Simulation summary

Ba5Bi5O13 (space group C2) was studied in r²SCAN, where its density equals 7.66 g/cm^3, its decomposition energy ΔE_d (compound minus competing phases) equals 57 meV atom⁻¹ and its cohesive energy equals 4.56 eV per atom.
LiSiF5 (space group C2/c) was studied in r2SCAN+rVV10, where its density equals 2.98 g/cm^3, its decomposition energy ΔE_d (compound minus competing phases) equals 32 meV atom⁻¹ and its cohesive energy equals 4.94 eV per atom.
Ti4ZnC3 (space group P6_3/mmc) was studied in r²SCAN, where its density equals 5.08 g/cm^3, its cohesive energy equals 6.21 eV per atom and its total DOS at the Fermi energy equals 0.251 per eV per atom.
Within r²SCAN, Ag2BeSnS4 (space group I-4) is found to have a density of 4.61 g/cm^3, a decomposition energy ΔE_d (compound minus competing phases) of 2 meV atom⁻¹ and a cohesive energy of 3.61 eV per atom.
Within r2SCAN+U, NiMnIn2O6 (space group P2_1/c) is found to have a density of 7.00 g/cm^3 and a decomposition energy ΔE_d (compound minus competing phases) of 43 meV atom⁻¹.
WPt2 (space group Immm) was studied in GGA-PBEsol, where its density equals 21.23 g/cm^3, its decomposition energy ΔE_d (compound minus competing phases) equals -78 meV atom⁻¹ and its total DOS at the Fermi energy equals 0.56 per eV per atom.
YScIn (space group P6_3/mmc) was studied in r2SCAN+rVV10, where its density equals 5.41 g/cm^3, its decomposition energy ΔE_d (compound minus competing phases) equals 16 meV atom⁻¹, its cohesive energy equals 4.22 eV per atom and its total DOS at the Fermi energy equals 0.92 per eV per atom.
Zr4PbC2 (space group Cmcm) was studied in r2SCAN+rVV10, where its density equals 8.09 g/cm^3, its decomposition energy ΔE_d (compound minus competing phases) equals 88 meV atom⁻¹, its cohesive energy equals 6.79 eV per atom and its total DOS at the Fermi energy equals 0.38 per eV per atom.